TiRh4Zn2Ge (P4/mmm); PET-OMat-S (machine-learned potential); shear modulus (Hill average) 68.43 GPa; Young's modulus (Hill average) 182.9 GPa; elastic constant C11 287.1 GPa; elastic constant C12 112.3 GPa; elastic constant C13 156.7 GPa; elastic constant C33 250.1 GPa
Be2Cd2SeTe3 (Fmm2, No. 42); PET-OMAD-S (machine-learned potential); shear modulus (Hill average) 22.44 GPa; Young's modulus (Hill average) 58.74 GPa; Poisson's ratio (Hill average) 0.309; longitudinal speed of sound in a polycrystal 3.811 km/s; transverse speed of sound in a polycrystal 2.004 km/s; elastic Debye temperature 224.7 K
BeAg2SnTe4 (I-42m, No. 121); HSE06; shear modulus (Hill average) 18.08 GPa; Young's modulus (Hill average) 47.77 GPa; elastic constant C11 58.12 GPa; elastic constant C12 38.39 GPa; elastic constant C13 35.65 GPa; elastic constant C33 64.31 GPa
Ni3InAl2 (P4/mmm, No. 123); PET-OMat-S (machine-learned potential); shear modulus (Hill average) 62.59 GPa; Young's modulus (Hill average) 163.1 GPa; elastic constant C11 186.2 GPa; elastic constant C12 125.2 GPa; elastic constant C13 102.0 GPa; elastic constant C33 213.2 GPa
Er2In2S (R-3m, No. 166); SevenNet-l3i5 (machine-learned potential); shear modulus (Hill average) 10.16 GPa; Young's modulus (Hill average) 28.94 GPa; elastic constant C11 79.71 GPa; elastic constant C12 39.29 GPa; elastic constant C13 54.78 GPa; elastic constant C33 145.3 GPa
germanium(IV) oxide (GeO2) (Pa-3, No. 205); PBEsol; shear modulus (Hill average) 153.6 GPa; Young's modulus (Hill average) 384.2 GPa; elastic constant C11 458.0 GPa; elastic constant C12 156.5 GPa; elastic constant C44 155.5 GPa [experiment: GeO2 (amorphous, vitreous): Young's modulus 43.3 GPa (298 K); GeO2 (rutile, P42/mnm): shear modulus 150.9 GPa (293 K, Hill average of single-crystal elastic constants, ultrasonic pulse)]
Sn3TeSe5 (R3); LDA; shear modulus (Hill average) 17.66 GPa; Young's modulus (Hill average) 45.51 GPa; highest zone-centre vibration of the computed cell 232.1 cm⁻¹; energy of mixing from SnSe2 and SnTe2 in the P-3m1 structure 16.12 meV/atom; Poisson's ratio (Hill average) 0.289
LiInSb (P-3m1, No. 164); PET-OMat-S (machine-learned potential); shear modulus (Hill average) 16.28 GPa; Young's modulus (Hill average) 41.30 GPa; elastic constant C11 54.67 GPa; elastic constant C12 15.27 GPa; elastic constant C13 17.96 GPa; elastic constant C33 56.34 GPa
Ag4SiGeSe5S (Cm, No. 8); SevenNet-l3i5 (machine-learned potential); shear modulus (Hill average) 9.31 GPa; Young's modulus (Hill average) 26.05 GPa; highest zone-centre vibration of the computed cell 400.1 cm⁻¹; energy of mixing from Ag4SiGeSe6 and Ag4SiGeS6 in the Cm structure 9.182 meV/atom; Poisson's ratio (Hill average) 0.399; longitudinal speed of sound in a polycrystal 3.258 km/s
InGa3As3N (Pm, No. 6); PET-OMAD-S (machine-learned potential); shear modulus (Hill average) 40.37 GPa; Young's modulus (Hill average) 102.7 GPa; highest zone-centre vibration of the computed cell 542.1 cm⁻¹; energy of mixing from InGa3As4 and InGa3N4 in the Pm structure 81.14 meV/atom; Poisson's ratio (Hill average) 0.272; Vickers hardness (empirical estimate) 6.097 GPa
Na2BiInSe4 (P2/m, No. 10); SevenNet-0 (machine-learned potential); shear modulus (Hill average) 16.06 GPa; Young's modulus (Hill average) 41.67 GPa; Poisson's ratio (Hill average) 0.297; longitudinal speed of sound in a polycrystal 3.212 km/s; transverse speed of sound in a polycrystal 1.726 km/s; elastic Debye temperature 192.7 K
Cd3HgSb4As3P (R3m); MACE-MPA-0 (machine-learned potential); shear modulus (Hill average) 4.61 GPa; Young's modulus (Hill average) 12.85 GPa; elastic constant C11 43.95 GPa; elastic constant C12 22.10 GPa; elastic constant C13 11.78 GPa; elastic constant C33 21.29 GPa